CaPdIn (P-62m) by r²SCAN+rVV10 => shear modulus 23 GPa, Young's modulus 61 GPa
monoclinic Zr₄Se (#13) by r²SCAN => shear modulus 42 GPa, Young's modulus 109 GPa
zircon-type terbium chromate(V) by r²SCAN+U => shear modulus 50 GPa, Young's modulus 135 GPa
TaV5C4 (C2/m) by r²SCAN => shear modulus 121 GPa, Young's modulus 312 GPa
orthorhombic IrSrBa₂ (#63) by r²SCAN+rVV10 => shear modulus 7 GPa, Young's modulus 19 GPa
CdSc2Se4 (Fd-3m) by r²SCAN+rVV10 => shear modulus 21 GPa, Young's modulus 57 GPa
B2 AgSc by r²SCAN => shear modulus 34 GPa, Young's modulus 91 GPa
tetragonal HgCuAgGeS₄ (#82) by r²SCAN+rVV10 => shear modulus 20 GPa, Young's modulus 56 GPa
cubic ordered AlSb₀.₇₅As₀.₂₅ (#215) by r²SCAN+rVV10 => shear modulus 35 GPa, Young's modulus 87 GPa
BaSiN2 (Cmce) by r²SCAN => shear modulus 41 GPa, Young's modulus 108 GPa
Sc3Sb2Se (P-3m1) by r²SCAN+rVV10 => shear modulus 48 GPa, Young's modulus 118 GPa
Ca2YAu3 (Cmmm) by r²SCAN+rVV10 => shear modulus 28 GPa, Young's modulus 74 GPa